Compound & Space group & Functional & Remark & Mean electron effective mass [electron masses] \\
\hline
ordered ScIn$_{0.5}$Ga$_{0.5}$O$_{3}$ & No. 164 & DFT (r2SCAN) & - & 0.31 \\
Cs2Sr2PAs & P4mm & DFT-PBEsol & - & 0.23 \\
Hg$_{2}$Be$_{3}$S$_{5}$ & No. 160 & HSEsol & - & 0.24 \\
KCa2InBr6 & R3 & r²SCAN+SOC & - & 0.75 \\
NaBC & No. 187 & DFT (r2SCAN) & - & 0.34 \\
La$_{3}$YO$_{4}$Br$_{2}$I$_{2}$ & No. 107 & rVV10 & - & 1.02 \\
K4OBrI & I4mm & TASK & - & 0.47 \\
ordered Sn$_{0.375}$Si$_{0.625}$ & No. 215 & DFT (LDA) & doubtful & 0.17 \\
Cs$_{3}$AuCl$_{2}$ & No. 139 & DFT (r2SCAN) & - & 0.47 \\
InAl$_{5}$As$_{3}$P$_{3}$ & No. 156 & DFT (r2SCAN) & - & 0.33 \\
BiSbTe2S & P2/m & HSE06+D3(BJ) & doubtful: the gap is so narrow that the bands may be inverted & 0.07 \\
ordered Mg$_{0.5}$Cd$_{0.5}$GeP$_{2}$ & No. 82 & r²SCAN+SOC & doubtful & 0.39 \\
MgIn2SiO6 & R3 & MVS & - & 0.32 \\
Mg2Zn2Se3Te & R3m & DFT-PBEsol & - & 0.13 \\
KCu3SSe & P3m1 & r²SCAN+SOC & - & 0.38 \\
Rb3La3S3Te2Se & Cm & BEEF-vdW & doubtful & 0.96 \\
Ti$_{2}$SnO$_{6}$ & No. 46 & DFT-PBEsol & - & 1.46 \\
CaRhO6I & P312 & mTASK & doubtful & 2.33 \\
BaSrSbCl & No. 160 & TASK & - & 0.46 \\
B$_{7}$NP$_{6}$ & No. 119 & GFN1-xTB (tight binding) & - & 0.79 \\
KLaO$_{2}$ & No. 194 & r²SCAN+D4 & - & 0.98 \\
Na$_{2}$YAgI$_{2}$Br$_{4}$ & No. 1 & hybrid DFT (HSE06) & - & 0.91 \\
Mg$_{2}$LaNbO$_{6}$ & No. 146 & WC & doubtful & 2.37 \\
Cd$_{6}$STe$_{5}$ & No. 21 & DFT (r2SCAN) & - & 0.10 \\
KAl$_{2}$F$_{7}$ & No. 65 & r²SCAN+D3(BJ)-ATM & - & 0.53 \\
HgZn2Se3 & Cc & DFT (r2SCAN) & - & 0.08 \\
MgBeGe2As4 & I-4 & SOGGA11 & - & 0.19 \\
ordered Mg$_{0.5}$Cd$_{0.5}$Al$_{2}$O$_{4}$ & No. 216 & DFT-PBEsol & - & 0.34 \\
half-Heusler TaIrSn & - & DFT-PBEsol & - & 0.27 \\
HfSi$_{2}$C$_{3}$ & No. 156 & MS0 & doubtful & 0.69 \\
SrAg$_{2}$S$_{2}$ & No. 141 & LAK & - & 0.30 \\
ordered Mg$_{0.5}$Cd$_{0.5}$B$_{2}$C$_{2}$ & No. 10 & SOGGA & - & 0.53 \\